DFT results

| Compound | Symmetry | Case | Functional | Result |
|---|---|---|---|---|
| BiTeO | I4/mmm | - | PET-OMAD-S (machine-learned potential) | volume 23.3 Å³/atom |
| HfTiTa2Ge2 | I4mm | - | HSEsol+SOC | volume 17.2 Å³/atom |
| monoclinic Sr2ZnO2I2 | C2/m | - | r²SCAN | theoretical band gap 3.90 eV |
| tetragonal strontium thioaluminate | I422 | lattice fixed to that of BaAl2S4 | HSE06 | theoretical band gap 4.68 eV |